DFT results

Calculations on acetylacetone (enol) adsorbed on W(110), with half a layer of O in threefold hollows (2×1) (intact molecule, surface coverage 0.88 nm^-2) with rev-vdW-DF2 yield a shortest bond from adsorbate O to surface W of 2.10 Å.